Computed values

Within SevenNet-l3i5 (machine-learned potential), triclinic WNbZrSnS$_{8}$ [P$\bar{1}$] is found to have a lowest optical-branch frequency at the BZ center (negative for an imaginary mode) of -92.46 cm⁻¹.

tetragonal Ca$_{4}$Pt$_{2}$FeNiN$_{2}$ [I4/mmm] (under biaxial strain of -1.6% in the (001) plane) was studied in r²SCAN, where its lowest optical-branch frequency at the BZ center (negative for an imaginary mode) equals 33.62 cm⁻¹.

Within PBEsol, tetragonal YRh$_{2}$NiB [P4/mmm] is found to have a lowest optical-branch frequency at the BZ center (negative for an imaginary mode) of 98.07 cm⁻¹.

Within r²SCAN, orthorhombic GaAlPSb [Pmm2] is found to have a lowest optical-branch frequency at the BZ center (negative for an imaginary mode) of 84.60 cm⁻¹, a directionally averaged lattice thermal conductivity κ$_{L}$ at 300 K of 31.26 W m⁻¹ K⁻¹ and an isotropic average of the lattice thermal conductivity tensor at 300 K in the absence of isotopic disorder of 32.20 W m⁻¹ K⁻¹.